At the r²SCAN+rVV10 level, the etch step Br(g) → Br (on the site's own Ge), with none of the surface's bonds parted (the first reaction of Br• near the Ge-Ge dimer bond of (*Ge)2(*GeCl)GeCl) on Ge(100) 2×1 with both atoms of every dimer bearing one Cl (1.28 nm² supercell) (remark: its electronic state is in doubt; the etchant has already bound at the start; the saddle may be that of another motion; without the halogen atom's spin-orbit coupling) shows a zero-point correction to the transition-state energy (relative to the separated reactants) of 0.00 eV.

At the r²SCAN+rVV10 level, the reaction O-H* + NbF5 → O-NbF4* + HF (first ligand exchange) on hydroxylated α-Al2O3(0001), with 15.3 bridging OH per nm² (1.37 nm² cell) shows a zero-point correction to the transition-state energy (relative to the separated reactants) of -0.03 eV and a zero-point correction to the reaction energy (from the separated reactants to the separated products) of -0.06 eV.

According to r²SCAN+rVV10, the etch step SOCl2(g) → Cl (on 2 La) + SOCl (on 1 La and 1 O), with the surface's La-O formed (SOCl2 breaking its S-Cl bond) on clean hexagonal La₂O₃(0001) (cell area 1.20 nm²) (remark: the saddle covers only a later part of the step) has a zero-point correction to the transition-state energy (relative to the separated reactants) of 0.03 eV.

At the r²SCAN+rVV10 level, the etch step CH3F(g) → CH3 (on 3 Ta) + F (on 3 Ta) (CH3F breaking its C-F bond) on bare TaN(0001) in the θ phase, ending in Ta (0.89 nm² supercell) (remark: a structure isn't fully relaxed; its electronic state is in doubt; the surface is metastable, as it has a lower form) shows a zero-point correction to the transition-state energy (relative to the separated reactants) of -0.06 eV.

At the r²SCAN+rVV10 level, the reaction Te-O + NH3 → Te-NH2 + H-O of one molecule with one Te-O bond in TeO₂ in non-crystalline form (one representative site, d(Te–O) = 1.99 Å, ∠Te–O–Te = 123°, attacked Te bound to 4 O, leaving O to 2 Te) (remark: a learned potential made the glass; the attacked bond doesn't fully break) shows a zero-point correction to the transition-state energy (relative to the free gas and the empty glass) of 0.02 eV.

According to r²SCAN+rVV10, the ligand transfer F* + Hhfac → hfac* + HF, which hands hfac to a top Ga atom (originally bonded to 3 N and 3 F) on GaN(0001), with three F for every four top Ga atoms (1.40 nm² cell) (remark: the polar slab has an unscreened field) has a zero-point correction to the transition-state energy (relative to the separated reactants) of -0.05 eV.

At the r²SCAN+rVV10 level, the etch step (*C)3CH + NF2(g) → (*C)3C• + NHF2(g) (NF2• taking H) on diamond(111) surface with a full monolayer of H, one per top C atom (cell area 0.88 nm²) shows a zero-point correction to the transition-state energy (relative to the separated reactants) of -0.12 eV and a zero-point correction to the reaction energy (from the separated reactants to the separated products) of 0.02 eV.

At the r²SCAN+rVV10 level, the reaction Ge-S + H2 → Ge-H + H-S of one molecule with one Ge-S bond in GeS₂ in non-crystalline form (for one 2.25 Å Ge–S bond chosen for its low-energy transition state, attacked Ge coordinated by 4 S, leaving S by 2 Ge, Ge–S–Ge angle 104°) (remark: a learned potential made the glass; other bonds change too; the highest of 2 saddles; rough, as the saddle's unstable mode wasn't resolved; includes a lasting rearrangement of the glass; a higher saddle may lie on the way) shows a zero-point correction to the transition-state energy (relative to the free gas and the empty glass) of 0.11 eV.

According to r²SCAN+rVV10, the reaction Si-Si + HCl → Si-Cl + H-Si of one molecule with one Si-Si bond in Si₄₄O₆₆ model of amorphous SiOₓ with x = 1.5 (at one representative 2.31 Å bond, attacked Si coordinated to 1 O and 3 Si, leaving Si coordinated to 3 O and 1 Si at 105°, 111° and 116° to that bond) (remark: the glass is a bond-switching model; other bonds change too) has a zero-point correction to the transition-state energy (relative to the free gas and the empty glass) of 0.00 eV.

According to r²SCAN+rVV10, the reaction W-O + H2S → W-SH + H-O of one molecule with one W-O bond in WO₃ in non-crystalline form (for one 1.94 Å W–O bond chosen for its low-energy transition state, attacked W coordinated by 5 O, leaving O by 2 W, W–O–W angle 105°) (remark: a learned potential made the glass; other bonds change too; its cells are open ones, with large voids; the attacked bond doesn't fully break; counted from a lower form of the glass) has a zero-point correction to the transition-state energy (relative to the free gas and the empty glass) of -0.01 eV and a zero-point correction to the reaction energy (from the free gas and the empty glass) of 0.14 eV.

According to r²SCAN+rVV10, the reaction O-AlEt2* + OH → O-AlEt(OH)* + Et (ligand's substitution by a radical; following O-H* + AlEt3 → O-AlEt2* + C2H6; the grafted Al is bonded to one O and one OH of the surface) on α-cristobalite SiO₂(101) with single silanols (one OH per surface Si) at 4.9 per nm² (1.63 nm² supercell) has a zero-point correction to the transition-state energy (relative to the separated reactants) of 0.06 eV and a zero-point correction to the reaction energy (from the separated reactants to the separated products) of -0.01 eV.

According to r²SCAN+rVV10, the reaction Si-O + NH3 → Si-NH2 + H-O of one molecule with one Si-O bond in Hf₂Si₂O₅N₂ in non-crystalline form (bond length 1.59 Å, one bond selected for a low transition-state energy, attacked Si (CN: 3 O, 1 N), leaving O (CN: 1 Si, 1 Hf) at 132° to the Si–O bond) (remark: a learned potential made the glass; other bonds change too; the highest of 3 saddles; rough, as the saddle's unstable mode wasn't resolved) has a zero-point correction to the transition-state energy (relative to the free gas and the empty glass) of 0.10 eV.

At the r²SCAN+rVV10 level, the reaction Si-O + CH3OH → Si-OCH3 + H-O of one molecule with one Si-O bond in organosilicate glass (SiCOH) with 25% of the bridging O atoms replaced by CH₂ (Si₃₂C₁₆O₄₈H₃₂ supercell) (site selected as typical, Si–O distance 1.62 Å, first shell of 3 O and 1 C for the attacked Si and 2 Si for the leaving O, Si–O–Si = 143°) (remark: the glass is a bond-switching model; rough, as the saddle's unstable mode wasn't resolved; a higher saddle may lie on the way) shows a zero-point correction to the transition-state energy (relative to the free gas and the empty glass) of 0.05 eV.